According to GGA-PBEsol, Na3AsSe4 (P-421c, tetragonal) (+0.75% biaxial strain in the (001) plane) has a cell volume per atom of 24.4 Å3/atom.
According to RPBE, S (P3121, trigonal) (remark: doubtful: it relaxed to a cell whose proportions differ from the given one's by over 8%) has a compression modulus of 9 GPa. In the lab, S (Fddd) shows a bulk modulus of 7.8 GPa (298 K).
At the GGA-PBE level, GaScO3 (R3c, rhombohedral) shows a cell volume per atom of 10.9 Å3/atom.
At the GGA-PBEsol level, ZnBaF2Cl2 (R-3m, rhombohedral) shows a cell volume per atom of 23.0 Å3/atom.
According to GGA-PBE, TaAlO4 (Cmmm, orthorhombic) has a formation enthalpy of -2.89 eV/atom.
According to PET-MAD-S 1.6 (machine-learned potential), Ga4Ni3Pt (R3, rhombohedral) (+1.5% biaxial strain in the (0001) plane) has a cell volume per atom of 13.2 Å3/atom.
According to PET-OMAD-S (machine-learned potential), K4P3Cl3 (Cm, monoclinic) (remark: doubtful: it relaxed to a cell whose proportions differ from the given one's by over 8%) has a formation enthalpy of -0.97 eV/atom.
According to GGA-PBE, VWO4 (Pmma, orthorhombic) (-0.5% uniaxial strain along [100]) has a magnetic moment of 0.22 μ_B/atom.
According to PET-OMAD-S (machine-learned potential), Li2TaNbO6 (R3) (-1.2% biaxial strain in the (0001) plane) has a strain energy of 2.139 meV per atom and an average in-plane stress (tensile positive) of -2.720 GPa.
At the LDA (VWN) level, InLiSe2 (I4/mcm, tetragonal) shows a calculated Eg (direct) of 1.160 eV. Experiment gives InLiSe2 (Pna21) a band gap of 2.83 eV (298 K).
According to GGA-PBEsol, Cu2InAlO4 (C2/m) has a calculated energy band gap of 0.92 eV.
According to GGA-PBEsol, half-Heusler CoTiSb has a compression modulus of 158 GPa.
According to DFT-LDA, GaLaSrO4 (I4mm, tetragonal) has a me* of 0.66 m_0.
At the GGA-PBE level, ordered NaAl0.5In0.5Si2O6 (C2, monoclinic) shows a hole effective mass (harmonic mean over directions) of 2.721 m_0.
According to SevenNet-0 (machine-learned potential), La3AlO6 (R-3) has a cell volume per atom of 15.5 Å3/atom.
According to MACE-MPA-0 (machine-learned potential), Ag2ReMoO6 (R-3) (remark: without LO-TO splitting) has a highest Γ-point phonon frequency of 643 1/cm.